r2SCAN on r2SCAN+rVV10 geometries run on a free-standing (101) film of 8 cation layers cut from polar orthorhombic (Pca21) Hf0.5Zr0.5O2, polar axis c, Hf and Zr in alternate planes, with 1 × (O added as a peroxide) on each face per 37 Å² cell (remark: not checked against measurements; includes the effect of the field from its faces' net charge; the bare film is only metastable; it may have no barrier to the lower form; only metastable) finished: energy of the peroxide-bearing film minus that of the bare film and the O₂ consumed, per added O = -0.293 eV
LDA on r2SCAN+rVV10 geometries run on isolated slab with 8 metal-atom layers built from bulk ferroelectric Pca21 ZrO₂ in the (011) orientation, polar axis ∥ c, double-sided H₂O adsorption at 1 per 38 Å² per face (remark: the same calculation in r2SCAN+rVV10 missed its lab check; includes the effect of the field from its faces' net charge; the bare film is only metastable; it may have no barrier to the lower form; only metastable) finished: energy of adsorption on the initially bare film, per H₂O (negative when energetically favoured) = -2.063 eV